Computed values

| formula | symmetry | case | theory | remark | result |
|---|---|---|---|---|---|
| H atom transfer from adsorbed SiHI to the Si-terminated Mo₃Si(110) surface, leaving SiI* | - | - | harmonic transition-state theory on r2SCAN+rVV10//rev-vdW-DF2 | the same calculation in rev-vdW-DF2 missed its lab check on barriers | log10 k_f(200 °C) in s⁻¹ 11.1; log10 k_f(300 °C) in s⁻¹ 11.4; log10 k_f(400 °C) in s⁻¹ 11.7 |
| Ru1 Si1 | Pm3̄m | 1/2[111̄](112) slip | PBEsol on r2SCAN geometries | not checked against measurements | GSFE at full slip (normal relaxation only) 1862 mJ/m² |
| a (110) superlattice of perovskite SrTiO3 and LaAlO3 | - | 3 and 1 cation planes in turn, stress-free, space group Pmma, pseudocubic axes a ≤ b | PBEsol on r2SCAN+rVV10 geometries | not checked against measurements | mean Z*_aa(Ti) 6.57 e; average Born effective charge of Ti along the b axis 6.57 e; mean Born effective charge Z*_cc of Ti 7.07 e; mean Z*_aa(Al) 3.96 e; average Born effective charge of Al along the b axis 3.96 e; mean Born effective charge Z*_cc of Al 2.99 e |
| Ga₂O₃ in the amorphous phase | - | H atom (neighbours Ga at 1.74 Å (which has 4 O), Ga at 1.77 Å (4 O); nearest O at 2.49 and 2.52 Å) at an O vacancy holding one H (charge +1; as H on metal; the missing O was bonded to 3 Ga; nearest metals Ga at 1.8 Å, Ga at 1.9 Å, Ga at 2.4 Å, Ga at 3.3 Å and Ga at 3.6 Å) | LAK on r2SCAN geometries | such values missed their lab check, which had only other elements; a learned potential made the glass | C_Q (e²qQ/h) of ²H 0.079 MHz; asymmetry parameter of the nuclear quadrupole interaction 0.02 |
| amorphous InGaZnO₄ generated with a cooling rate of 270 K/ps | - | O atom (bonded to 1 In, 1 Ga and 2 Zn at 1.86 to 2.44 Å), quenched structure 7, no defects | HSE06 on r2SCAN geometries | such values missed their lab check; a learned potential made the glass; the sign means little, as η is near 1 | ¹⁷O quadrupolar coupling constant C_Q 2.99 MHz |
| Al1 As1 | F4̄3m | sheared along [11̄0] on (111), cell otherwise free to relax | r2SCAN | - | effective elastic constant of the slowest sound wave at shear strain γ = 31.5% 4.0 GPa |
| the reaction PF2* → PF* + F* on Si-terminated hexagonal MoSi2(10-11) | - | - | rev-vdW-DF2 | this method missed its lab check; the surface itself rearranges | activation energy from the adsorbed reactant 0.63 eV |
| amorphous In-Ga-Zn oxide (In:Ga:Zn = 2:2:1) | - | In atom (bonded to 5 O at 2.10 to 2.26 Å), defect-free, quenched sample 8 | LAK on r2SCAN geometries | such values missed their lab check, which had only other elements; a learned potential made the glass | C_Q (e²qQ/h) of ¹¹⁵In 193 MHz |
| β-SiC | - | Y substitutional on C, off-centre Y configuration with q = +3, phonon–electron scattering omitted | r2SCAN + T-matrix and Boltzmann transport | this method missed its lab check on dopants that give free carriers; the defect's scattering is probably a little low; may not be converged in the phonon mesh | k_L (300 K, defect conc. 1e17 cm⁻³) 502 W/m·K; 300 K lattice thermal conductivity at a defect density of 1E18 cm-3 475 W/m·K; lattice thermal conductivity (LTC) with 1 × 10^19 defects/cm^3 at room temperature 348 W/m·K; lattice thermal conductivity at room temperature for a defect concentration of 1 × 10²⁰ cm⁻³ 150 W/m·K |
| bare W(110) surface | - | surface W atom (bonded to H and 10 W; level with the adsorbate-free surface's top heavy atom; one of 3 alike) beside reacted Zr(NMe2)4 (split into C8H23N4Zr (on W) and H (on W)), surface concentration Γ = 0.88 nm⁻² | r2SCAN+rVV10 | other products may be lower | internuclear distance of the tungsten-hydrogen bond 2.07 Å; smallest bonded W–W distance 2.67 Å; largest bond length d(W–W) 3.20 Å |
| a-InGaZnO (In:Ga:Zn = 1:3:2) | - | O atom (neighbours Ga at 1.84 Å (which has 4 O), Ga at 1.88 Å (3 O), Zn at 2.03 Å (4 O), Zn at 2.37 Å (5 O); 2.85 Å from the defect) at an O vacancy (charge +1; the missing O was bonded to 1 In, 1 Ga and 2 Zn; nearest metals Ga at 1.6 Å, Zn at 1.8 Å, In at 2.6 Å, Zn at 2.8 Å and Ga at 3.4 Å) | LAK on r2SCAN geometries | a learned potential made the glass; this form is never the stable one in HSE06 | s-orbital spin population in the atom's PAW sphere 0.006 electrons; atomic p spin population (PAW sphere) 0.056 electrons |
| bare Ge(100), with buckled dimers (p(2×2)) | - | surface Ge atom (bonded to 3 Ge, and to N of the adsorbate; 0.4 Å below the adsorbate-free surface's top heavy atom) beside the adsorbed product of the step SiMe3(NMe2) → SiMe3* + NMe2*, coverage 0.78 per nm² | r2SCAN on r2SCAN+rVV10 geometries | the product may have lower forms | Bader atomic charge q(Ge) in the electronic ground state 0.55 e; QTAIM charge of Ge in the presence of the core hole, including the hole's charge 0.29 e |
| a free-standing (-101) film of 8 cation layers cut from monoclinic (P21/c) Hf0.5Zr0.5O2 | - | Hf and Zr in alternate planes, with 1 H2O taken up on each face per 35 Å² cell | r2SCAN+rVV10 | not checked against measurements | average cation Bader charge in cation layer 1 from the surface (averaged over both surfaces) 2.64 e; average cation Bader charge in cation layer 2 from the surface (averaged over both surfaces) 2.66 e; average cation Bader charge in cation layer 3 from the surface (averaged over both surfaces) 2.66 e; average cation Bader charge in cation layer 4 from the surface (averaged over both surfaces) 2.66 e |
| two-quintuple-layer α-In₂Se₃ slab with stacking sequence AcBbA-BcCaB and both tetrahedral sides adjoining the van der Waals gap | - | 4 GPa pressure applied perpendicular to the layers, first letter is the lowest site, anion sites in capitals | optB86b-vdW | not checked against measurements; a layer's own planes slip at some shifts, so it may keep its form only by symmetry | dipole potential step (upper vacuum relative to lower vacuum) -18.1 mV; interlayer shear mode (SM) frequency for rigid layers 21.9 1/cm; rigid-layer LBM frequency 37.8 1/cm; electrostatic potential offset Δφ of the upper layer relative to the lower (averaged over atomic positions) -16.0 mV |
| dried a-SiO₂ slab with a free OH coverage of 1.4 nm⁻² and strained Si exposed at the surface | - | C atom (bonded to 2 C and S) of intact adsorbed PhSH, surface concentration Γ = 0.69 nm⁻² | r2SCAN ΔSCF on r2SCAN+rVV10 geometries | its lab check passed, but had no case like this; one small patch, and a learned potential made the glass; the surface is metastable, as it has a lower form | C 1s XPS peak position on a binding-energy scale zeroed at the adsorbate-free surface's vacuum level and calibrated with one measured line 291.74 eV |
| substitutional Nb on the Zr site in freestanding 1T-ZrSe₂ monolayer | - | - | rev-vdW-DF2 | not checked against measurements | formation energy when neutral (from bcc Nb and hcp Zr) 2.10 eV |
| CHCOH(ads) → CCOH(ads) + H(ads) on the Ru(0001) surface | - | - | optB88-vdW//rev-vdW-DF2 | the same calculation in rev-vdW-DF2 missed its lab check | activation energy from the adsorbed reactant 0.80 eV; E_TS − E(gas-phase reactant) -2.68 eV |
| β-Si3N4 | P63/m | P on Si's site, charge -2, spin 1/2, about C1 symmetry, nucleus: Si with 4 N at 1.72 to 1.75 Å, 2.59 Å from the atom with the most spin | HSE06 | this charge is never the stable one | local spin population from Voronoi analysis 0.042 electrons; s-orbital spin population in the atom's PAW sphere 0.001 electrons; PAW-sphere p spin population of the atom 0.004 electrons; N_d↑ − N_d↓ in the atom's PAW sphere 0.011 electrons |
| a-Al₂O₃ with an OH site density of 7.2 sites/nm² | - | reaction W(CO)6 → W(CO)5* + CO at a full inhibitor layer of aniline (bound by aniline + OH* → C6H6N* + H2O; 4.5 per nm²), 1.11 nm² supercell | optB88-vdW//r2SCAN+rVV10 | not checked against measurements; from a constrained structure, not a true saddle; one patch of a glass that a learned potential made; the slab has a lower form | ΔE‡ relative to the separated reactants 6.82 eV; transition-state energy relative to the adsorbed state 7.30 eV; shift of the transition-state energy by the inhibitor, inhibited less uninhibited surface, each at its best site 6.43 eV |
| a-HfO₂ with an OH site density of 6.7 sites/nm² | - | reaction OH* + imidazole → N2C3H3* + H2O, 1.19 nm² supercell | ωB97M-V//r2SCAN+rVV10 | not checked against measurements; one patch of a glass that a learned potential made | reaction energy from the separated reactants to the adsorbed products -0.99 eV; overall reaction energy, separated reactants to separated products (annealed surface) 0.43 eV |
| MFM capacitor at 0 V (ferroelectric: Pca21 ZrO₂ (111), both electrodes: Al (111)) | - | single-domain slab with 6 cation planes, fcc aluminum strained to fit it, atomically abrupt interfaces, polarization measured from the cubic fluorite structure | TASK on r2SCAN+rVV10 geometries | not checked against measurements | electric field across the film thickness (negative when opposing the polarisation) 1.1 MV/cm |
| one Cl atom on pristine 2D SiO₂ (freestanding hexagonal bilayer) | - | at its deepest site | HSE06-D3(BJ) on r2SCAN+rVV10 geometries | - | net magnetic moment 1 Bohr magnetons; calculated HOMO–LUMO gap at the Γ point in a periodic sheet of 84 atoms 1.84 eV |
| the reaction MoH2Cp2* + O* → MoH2(Cp)* + cyclo[CH(O)CHCHCHCH]* on Mo(110) precovered with 6.8 O per nm² | - | 1.75 nm² cell | r2SCAN+rVV10//rev-vdW-DF2 | the same calculation in rev-vdW-DF2 missed its lab check on clean surfaces' barriers; the saddle has no imaginary mode on a rigid slab; the barrier may be too low, as DFT didn't follow the whole path; DFT didn't follow the whole path | E_TS − E_IS, with the reactants adsorbed separately as the initial state 1.40 eV |
| HfSiO₄ glass | - | one N2 molecule, at one cell's limiting aperture, a ring window of 1 Hf, 5 Si and 6 O atoms, centered 1.87 Å from the closest atom of the undeformed glass, nearest contact N–O 2.42 Å | r2SCAN+rVV10 | a learned potential made the glass | length of the diffusive jump over the energy barrier 3.8 Å; largest net atomic displacement in the glass network on barrier crossing 0.5 Å; hopping barrier for that one jump from its shallower minimum, using coarser settings 0.95 eV; energy barrier for that single jump from its lower-energy side at coarser settings 1.71 eV |